Computed values

crystal & space group & theory & result \\
\hline
MnSnP₂O₈ & P2₁/m & r2SCAN+U & average Mn vibrational frequency ωav 192 cm-1; average Sn vibrational frequency ωav 203 cm-1; average P vibrational frequency ωav 638 cm-1; average O vibrational frequency ωav 515 cm-1 \\
magnesium metasilicate post-perovskite & - & r2SCAN & average Mg vibrational frequency ωav 304 cm-1; average Si vibrational frequency ωav 504 cm-1; average O vibrational frequency ωav 546 cm-1 \\
Rh₂As & Fm3̄m & r2SCAN & average Rh vibrational frequency ωav 170 cm-1; average As vibrational frequency ωav 210 cm-1 \\
InLaS₃ & Pnma & r2SCAN & average La vibrational frequency ωav 98 cm-1; average In vibrational frequency ωav 120 cm-1; average S vibrational frequency ωav 221 cm-1 \\
distorted-rutile niobium(IV) oxide & I4₁/a & r2SCAN & average Nb vibrational frequency ωav 237 cm-1; average O vibrational frequency ωav 423 cm-1 \\
AgBa₃SbO₆ & R3̄c & r2SCAN & average Ag vibrational frequency ωav 81 cm-1; average Ba vibrational frequency ωav 106 cm-1; average Sb vibrational frequency ωav 229 cm-1; average O vibrational frequency ωav 357 cm-1 \\
La₂GeS₅ & P2₁/c & r2SCAN & average La vibrational frequency ωav 103 cm-1; average Ge vibrational frequency ωav 212 cm-1; average S vibrational frequency ωav 228 cm-1 \\
B2 ScRh & Pm-3m & r2SCAN & average Sc vibrational frequency ωav 219 cm-1; average Rh vibrational frequency ωav 137 cm-1 \\
NaTl2MoF6 & Fm-3m & r2SCAN+U & average Na vibrational frequency ωav 225 cm-1; average Tl vibrational frequency ωav 40 cm-1; average Mo vibrational frequency ωav 229 cm-1; average F vibrational frequency ωav 233 cm-1 \\
caesium tetrafluoroaluminate & P6̄2m & r2SCAN & average Cs vibrational frequency ωav 66 cm-1; average Al vibrational frequency ωav 454 cm-1; average F vibrational frequency ωav 316 cm-1 \\
magnesium telluride & R3m & r2SCAN+rVV10 & average Mg vibrational frequency ωav 228 cm-1; average Te vibrational frequency ωav 92 cm-1 \\
Bi₂Mn₂Ba₂O & P6₃/mmc & r2SCAN+rVV10 & average Ba vibrational frequency ωav 86 cm-1; average Mn vibrational frequency ωav 171 cm-1; average Bi vibrational frequency ωav 75 cm-1; average O vibrational frequency ωav 340 cm-1 \\